Computed values

Task: estimate the r2SCAN+rVV10 result for Mo(NMe2)4 adsorbed on α-cristobalite SiO2(101) with 4.9 single silanols per nm² (coverage 0.61 per nm², intact) (remark: this method missed its lab check).
Answer: adsorption energy (negative if bound) -0.95 eV